When the aqueous cleavage of the Si-O bond of SiH(SiH3)2-OH (a cluster model of silicon) by F⁻ (3 additional explicit water molecules, 1 M etchant, associative mechanism) is calculated with ωB97M-V/C-PCM//B3LYP-D4 (remark: this method missed its lab check; in ωB97M-V/SMD it lies below a neighboring minimum, so is no barrier from that side), the free energy of the second transition state (Si–O bond breaking and 2 hydrogen transfers) with respect to the isolated reactants at 25 °C is 79.6 kJ/mol.

When acid hydrolysis of the Ge–O bond in the GeO2 cluster model Ge(OH)3-OGe(OH)3 by aqueous H3O⁺ (4 additional explicit water molecules, 1 M etchant, associative mechanism) is calculated with PBE0-D3(BJ)/SMD//B3LYP-D4 (remark: this method missed its lab check; in ωB97M-V/SMD it lies below a neighboring minimum, so is no barrier from that side; probably too high, as the hydronium must stay beside the bond), the ΔG‡(TS2, H transfer) measured from the separated reactants at 25 °C is 36.7 kJ/mol and the ΔG‡ for H transfer via TS3 measured from the separated reactants at 25 °C is 33.7 kJ/mol.

When the aqueous cleavage of the Si-O bond of Si(OH)3-OB(OH)3⁻ (a cluster model of borosilicate glass) by water (helped by NH3) (3 additional explicit water molecules, 1 M etchant, associative mechanism) is calculated with ωB97M-V/SMD//B3LYP-D4 (remark: this method missed its lab check; in ωB97M-V/SMD it lies below a neighboring minimum, so is no barrier from that side), the ΔG‡(TS2, H transfer) measured from the separated reactants at 25 °C is 54.8 kJ/mol.

We ran PBE0-D3(BJ)/SMD//B3LYP-D4 on the aqueous cleavage of the Al-O bond of Al(OH)2(H2O)-OSi(OH)3 (a cluster model of a silicate of Al) by acetic acid (3 extra explicit H2O, [etchant] = 1 M, incoming ligand coordinates to the metal first) (remark: this method missed its lab check; in ωB97M-V/SMD it lies below a neighboring minimum, so is no barrier from that side; includes the metal's uptake of water; the metal may hold too few waters; forms with a further bridge, which can be much lower, were left out) and found that its ΔG‡(TS2, H transfer) measured from the separated reactants at 25 °C is -6.0 kJ/mol.

When In–O bond cleavage in the indium silicate cluster model [In(OH)3–OSi(OH)3]⁻ by aqueous H3PO4 (3 extra explicit H2O, [etchant] = 1 M, incoming ligand coordinates to the metal first) is calculated with r2SCAN-D4/SMD//B3LYP-D4 (remark: this method missed its lab check; in ωB97M-V/SMD it lies below a neighboring minimum, so is no barrier from that side; includes the metal's uptake of water; the metal may hold too few waters; forms with a further bridge, which can be much lower, were left out), the ΔG‡(TS2, H transfer) measured from the separated reactants at 25 °C is -81.4 kJ/mol.

When the aqueous cleavage of the Si-N bond of Si(CH3)2(NH2)-NHSiH3 (a cluster model of SiCN) by HF with HCl (3 further explicit waters, etchant at 1 mol/L, its parts already together, associative path) is calculated with ωB97M-V/SMD//B3LYP-D4 (remark: this method missed its lab check; in ωB97M-V/SMD it lies below a neighboring minimum, so is no barrier from that side), the ΔG‡(TS2, H transfer) measured from the separated reactants at 25 °C is -42.8 kJ/mol.

When HF-mediated Si–N bond cleavage in the Si(NHSiH3)2(NH2)-NHSiH3 cluster model of SiN_x in water (3 additional explicit water molecules, 1 M etchant, associative mechanism) is calculated with ωB97M-V/C-PCM//B3LYP-D4 (remark: this method missed its lab check; in ωB97M-V/SMD it lies below a neighboring minimum, so is no barrier from that side), the relative Gibbs energy of TS2 (2 H transfers, 25 °C, separated reactants = 0) is 32.4 kJ/mol.

When acid hydrolysis of the Ge–O bond in Ge(OH)3-OSiH3 (a cluster model of SiGe oxide) with aqueous H3O⁺ (no added explicit water, 1 mol L⁻¹ etchant, associative reaction path) is calculated with LC-ωPBE-D3(BJ)/SMD//B3LYP-D4 (remark: this method missed its lab check; the vibrations don't confirm a saddle; with so few waters the separated reactants lie too high, so the etchant seems too reactive), the Gibbs energy at 25 °C of the second transition state, where the germanium–oxygen bond breaks, referenced to infinitely separated reactants is 46.9 kJ/mol.

When acid hydrolysis of the Si–Ge bond in the SiGe cluster model SiH(GeH3)(OH)-GeH3 by aqueous H3O⁺ (with 3 extra water molecules treated explicitly, 1 mol L⁻¹ etchant, direct pathway involving no adduct) is calculated with ωB97M-V/C-PCM//B3LYP-D4 (remark: this method missed its lab check; in ωB97M-V/SMD it lies below a neighboring minimum, so is no barrier from that side; probably too high, as the hydronium must stay beside the bond), the relative Gibbs energy of TS2 (2 H transfers, 25 °C, separated reactants = 0) is 125.4 kJ/mol.

We ran PBE0-D3(BJ)/SMD//B3LYP-D4 on the aqueous oxidation of the Ge-Sn bond of GeF3-SnH3 (a cluster model of GeSn) by HO2⁻ (3 further explicit waters, etchant at 1 mol/L, multistep oxidation) (remark: this method missed its lab check; no saddle was found, so a constrained structure stands in for it) and found that its ΔG‡(TS2) with respect to the separated reactants for Ge–O bond formation at 25 °C is 33.1 kJ/mol.

We ran LC-ωPBE-D3(BJ)/SMD//B3LYP-D4 on acid hydrolysis of the Si–N bond in the silicon nitride cluster model SiF3-NHSiF3 by H3O⁺ in aqueous solution (3 additional explicit water molecules, 1 M etchant, associative mechanism) (remark: this method missed its lab check; in ωB97M-V/SMD it lies below a neighboring minimum, so is no barrier from that side; probably too high, as the hydronium must stay beside the bond) and found that its ΔG‡(TS2, H transfer) measured from the separated reactants at 25 °C is 33.8 kJ/mol.

When H3PO4-assisted hydrolysis of the Si–O bond in the SiO2 cluster model Si(OH)3-OSi(OH)F2 in aqueous solution (3 additional explicit water molecules, 1 M etchant, associative mechanism) is calculated with PBE0-D3(BJ)/SMD//B3LYP-D4 (remark: this method missed its lab check), the ΔG‡(TS2, H transfer) measured from the separated reactants at 25 °C is 59.1 kJ/mol.